First-principles data

| formula | space group | system | functional | remark | result |
|---|---|---|---|---|---|
| (1 0 0)-oriented Pd2Ge3 surface | #62 | 8.4 Å film | rev-vdW-DF2 | doubtful: it includes the strain energy of another functional's geometry | surface energy σ 1.5 J/m² |
| Au2InBi | #187 | - | HSEsol | - | calculated energy band gap 0.0 eV |
| Mn3WO6 | #146 | Ag on the Mn site (site 2 of 3), 1 in 12 | HSE | doubtful | calculated widest DOS gap near the Fermi level E_F 2.167 eV |
| MoPt7 | I4/mmm | neutral Pt-on-Mo antisite, 40-atom cell, Pt-rich | HSE | doubtful: it includes the strain energy of another functional's geometry | formation energy E_f -1.0 eV |